First-principles data

## extra N atom at an interstitial site in a stack of monoclinic HfO2(001) between Ti3AlC(001) electrodes, in the outermost electrode plane at interface 1, 7.5×10¹³ cm⁻²
LAK results
remark: one site in one model
Bader charge of the N atom: -2.24 e

## rutile GeO2 (space group P42/mnm), N on O's site
DFT (r2SCAN) results
nitrogen Bader net charge at a total defect charge of 0: -1.14 e
nitrogen Bader net charge at a total defect charge of -1: -1.64 e

## H-covered (11-20) surface of 4H-SiC, neutral N atom on C's site, A = 1.07 nm² per surface cell
r2SCAN+rVV10 results
remark: includes a rearrangement of the surface
Bader charge of the N atom (in the second atomic layer): -2.37 e

## α-SnO (space group P4/nmm), N on O's site
r2SCAN+rVV10 results
nitrogen Bader net charge at a total defect charge of -1: -1.62 e